Computed values

| Formula | Space group | Case | Theory | Remark | Result |
|---|---|---|---|---|---|
| MgZn2N2 | P-3m1 | nitrogen on the zinc site (N_Zn) | r2SCAN with HSE06 band edges | further charges may be stable | number of unpaired electrons in the +3 charge state 0.00; number of unpaired electrons in the 0 charge state 1; number of unpaired electrons in the -1 charge state 2 |
| Ba3BiRu2O9 | C2/c | (001) surface, ending in half a plane of Bi over O | r2SCAN meta-GGA | - | γ_surf 0.6 J/m^2 |